Computed values

Calculations on an iridium atom occupying a magnesium lattice site (IrMg) in wolframite-type MoMgO4 [P2/c, #13] (1/4 substitution) with MVS yield a total spin magnetic moment of the cell of 1.001 Bohr magnetons and a maximum atom-resolved spin moment of 0.332 Bohr magnetons.

Calculations on a neutral vacancy on the hafnium sublattice (VHf) in monoclinic HfSc2SiO7 [Cm, #8] (44-atom host supercell) with TM yield a total spin magnetic moment of the cell of 4 Bohr magnetons and a maximum atom-resolved spin moment of 0.741 Bohr magnetons.

Calculations on a neutral vacancy on the silver sublattice (VAg) in trigonal Ag3RbTe2 [P-3m1, #164] (36-atom host supercell) with DFT-LDA yield a total spin magnetic moment of the cell of 1 Bohr magnetons and a maximum atom-resolved spin moment of 0.498 Bohr magnetons.

With r2SCAN+D3(BJ)-ATM, we obtain for a neutral As vacancy (site 2 of 4) in In5GaP2As4 [P3m1] (48-atom cell) (remark: doubtful) a total spin magnetic moment of the cell of 0.333 Bohr magnetons and a maximum atom-resolved spin moment of 0.030 Bohr magnetons.

With DFT (PBEsol), we obtain for a niobium atom occupying a hafnium lattice site (NbHf) in trigonal ZrHf2Ba3O9 [P-3m1, #164] (1/6 substitution) (remark: doubtful: the moment doesn't fit the electron count, so bands are partly filled on this k-mesh) a total spin magnetic moment of the cell of 0.778 Bohr magnetons and a maximum atom-resolved spin moment of 0.246 Bohr magnetons.

Calculations on chlorine on a lattice site (ClC) in diamond (C) (1/54 substitution) with v2-sregTM (remark: doubtful) yield a total spin magnetic moment of the cell of 0.333 Bohr magnetons and a maximum atom-resolved spin moment of 0.039 Bohr magnetons.

With r2SCAN meta-GGA, we obtain for Si substituting for As in AsNbO4 [P-1] (1 in 6) a total spin magnetic moment of the cell of 1 Bohr magnetons and a maximum atom-resolved spin moment of 0.127 Bohr magnetons.

Calculations on an antimony atom occupying a silicon lattice site (SbSi) in cubic KCsSiH6 [F-43m, #216] (1/8 substitution) with DFT (PBEsol) (remark: doubtful) yield a total spin magnetic moment of the cell of 0.250 Bohr magnetons and a maximum atom-resolved spin moment of 0.021 Bohr magnetons.

Calculations on a strontium atom occupying a barium lattice site (SrBa) in tetragonal RuLaMgBaO6 [I-4, #82] (1/4 substitution) with r2SCAN+rVV10 (remark: not the ground state) yield a total spin magnetic moment of the cell of 12 Bohr magnetons and a maximum atom-resolved spin moment of 1.732 Bohr magnetons.

With r2SCAN meta-GGA, we obtain for a neutral vacancy on the aluminum sublattice (v_Al) in cubic Al12V [Im-3, #204] (52-atom host supercell) (remark: doubtful) a total spin magnetic moment of the cell of 6.436 Bohr magnetons.

Calculations on Nb substituting for Si in CdI2-type SiS2 [P-3m1] (11.1% Nb) with rVV10 (remark: doubtful: the moment doesn't fit the electron count, so bands are partly filled on this k-mesh) yield a total spin magnetic moment of the cell of 0.779 Bohr magnetons and a maximum atom-resolved spin moment of 0.320 Bohr magnetons.

With DFT (PBEsol), we obtain for a rhenium atom occupying an yttrium lattice site (ReY) in hexagonal delafossite CuYO2 (1/8 substitution) a total spin magnetic moment of the cell of 2 Bohr magnetons.

Calculations on a nickel atom occupying a niobium lattice site (NiNb) in rhombohedral NbKO3 (25% Ni-doped) with DFT-LDA (remark: doubtful: the moment doesn't fit the electron count, so bands are partly filled on this k-mesh) yield a total spin magnetic moment of the cell of 0.532 Bohr magnetons and a maximum atom-resolved spin moment of 0.036 Bohr magnetons.

Calculations on an osmium atom occupying a ruthenium lattice site (OsRu) in tetragonal RuCaO4 [I4_1/amd, #141] (1/8 substitution) with SOGGA yield a total spin magnetic moment of the cell of 0.002 Bohr magnetons and a maximum atom-resolved spin moment of 0.995 Bohr magnetons.

With DFT-LDA, we obtain for a neutral vacancy on the manganese sublattice (VMn) (11-fold site) in hexagonal Mn6CaAs4 [P-6m2, #187] (33-atom host supercell) (remark: not the ground state; doubtful: the result may owe much to the strain of another method's geometry) a total spin magnetic moment of the cell of 50.57 Bohr magnetons and a maximum atom-resolved spin moment of 3.550 Bohr magnetons.

With DFT (PBEsol), we obtain for an aluminum atom occupying a silicon lattice site (AlSi) in monoclinic MoCaSiO5 [C2/c, #15] (1/4 substitution) a total spin magnetic moment of the cell of 7 Bohr magnetons and a maximum atom-resolved spin moment of 1.010 Bohr magnetons.

With r2SCAN meta-GGA, we obtain for a neutral Bi vacancy in YCd2BiO6 [R3] (40-atom cell) a total spin magnetic moment of the cell of 5 Bohr magnetons and a maximum atom-resolved spin moment of 0.833 Bohr magnetons.

With DFT-LDA, we obtain for a rhenium atom occupying a cadmium lattice site (ReCd) in tetragonal CdAs2 [I4_122, #98] (1/8 substitution) (remark: doubtful: the moment doesn't fit the electron count, so bands are partly filled on this k-mesh) a total spin magnetic moment of the cell of 0.551 Bohr magnetons and a maximum atom-resolved spin moment of 0.296 Bohr magnetons.

With HSE06 hybrid DFT, we obtain for a niobium atom occupying a silicon lattice site (NbSi) in α-cristobalite SiO2 [P4_12_12, #92] (12.5% Nb-doped) a total spin magnetic moment of the cell of 1 Bohr magnetons and a maximum atom-resolved spin moment of 0.450 Bohr magnetons.

Calculations on a cobalt atom occupying an iridium lattice site (CoIr) (next to 12 Ir) in cubic Ir7Mo [Fm-3m, #225] (1/28 substitution) with DFT (PBEsol) (remark: doubtful) yield a total spin magnetic moment of the cell of 0.422 Bohr magnetons and a maximum atom-resolved spin moment of 0.717 Bohr magnetons.

With BEEF-vdW, we obtain for a neutral Ag vacancy in Sr2Ag2NiO2Se2 [I4/mmm] (36-atom cell) (remark: doubtful) a total spin magnetic moment of the cell of 1.893 Bohr magnetons and a maximum atom-resolved spin moment of 0.404 Bohr magnetons.

Calculations on a cadmium atom occupying a titanium lattice site (CdTi) in orthorhombic TiBaO3 [Amm2, #38] (1/8 substitution) with DFT (PBEsol) (remark: doubtful: the moment doesn't fit the electron count, so bands are partly filled on this k-mesh) yield a total spin magnetic moment of the cell of 0.513 Bohr magnetons and a maximum atom-resolved spin moment of 0.036 Bohr magnetons.

With HSE06 hybrid DFT, we obtain for Bi substituting for Sr in RaSrBr4 [R-3m] (1 in 4) a total spin magnetic moment of the cell of 1 Bohr magnetons and a maximum atom-resolved spin moment of 0.480 Bohr magnetons.

With DFT (PBEsol), we obtain for triclinic Cu13Ti2Sc11O26 [P1, #1] (distant dopant pair) a total spin magnetic moment of the cell of 2 Bohr magnetons and a maximum atom-resolved spin moment of 0.586 Bohr magnetons.

Calculations on a phosphorus atom occupying a selenium lattice site (PSe) (4-fold site) in orthorhombic Y2CaSe4 [Imma, #74] (1/32 substitution) with optPBE-vdW yield a total spin magnetic moment of the cell of 1.002 Bohr magnetons and a maximum atom-resolved spin moment of 0.273 Bohr magnetons.

With WC, we obtain for a calcium atom occupying a tantalum lattice site (CaTa) in fergusonite TaLuO4 [C2/c, #15] (1/4 substitution) a total spin magnetic moment of the cell of 3 Bohr magnetons and a maximum atom-resolved spin moment of 0.594 Bohr magnetons.

With HSE06 hybrid DFT, we obtain for an indium atom occupying a germanium lattice site (InGe) (site 2 of 2) in monoclinic ordered Sn0.25Ge0.5Si0.25Se2 [P2, #3] (1/8 substitution) a total spin magnetic moment of the cell of 1 Bohr magnetons and a maximum atom-resolved spin moment of 0.086 Bohr magnetons.

Calculations on a neutral vacancy on the magnesium sublattice (VMg) (site 1 of 2) in rhombohedral ZnCd4Mg2Se7 [R3m, #160] (42-atom host supercell) with r2SCAN+D4 (remark: doubtful: the moment doesn't fit the electron count, so bands are partly filled on this k-mesh) yield a total spin magnetic moment of the cell of 1.75 Bohr magnetons and a maximum atom-resolved spin moment of 0.300 Bohr magnetons.

Calculations on a neutral vacancy on the titanium sublattice (VTi) in orthorhombic TiCa2O4 [Fddd, #70] (28-atom host supercell) with DFT (PBEsol) (remark: doubtful: the run may have ended in a false, metastable or unconverged electronic or spin state) yield a total spin magnetic moment of the cell of 4 Bohr magnetons and a maximum atom-resolved spin moment of 0.935 Bohr magnetons.

With r2SCAN meta-GGA, we obtain for a neutral vacancy on the potassium sublattice (VK) in orthorhombic AlKRbF5 [Pmmm, #47] (32-atom host supercell) a total spin magnetic moment of the cell of 1 Bohr magnetons and a maximum atom-resolved spin moment of 0.066 Bohr magnetons.

With WC, we obtain for As substituting for S (next to 4 Bi) in SrBi2S4 [Cmcm] (12.5% As) a total spin magnetic moment of the cell of 0.946 Bohr magnetons and a maximum atom-resolved spin moment of 0.428 Bohr magnetons.

Calculations on a neutral vacancy on the arsenic sublattice (VAs) (site 3 of 5) in monoclinic ordered Ga0.25Al0.75As0.625Sb0.375 [Cm, #8] (32-atom host supercell) with MS0 (remark: doubtful) yield a total spin magnetic moment of the cell of 0.318 Bohr magnetons and a maximum atom-resolved spin moment of 0.054 Bohr magnetons.